Simulation summary

Q: What does r²SCAN+rVV10 give for the reaction Sn-O + HBr → Sn-Br + H-O of one molecule with one Sn-O bond in SnO₂ in the amorphous state (in the reaction product formed at one typical 2.17 Å bond, where the attacked Sn had 6 O ligands and the departing O bound 3 Sn at 101° and 106° to that bond) (remark: a learned potential made the glass; other bonds change too; the molecule falls apart with no barrier)?
A: The atoms-in-molecules (AIM) charge on the Sn undergoing attack is 2.43 e, the leaving O Bader charge is -1.31 e, the Bader charge of the bromine from the molecule is -0.49 e and the Bader charge of the transferred hydrogen is 0.64 e.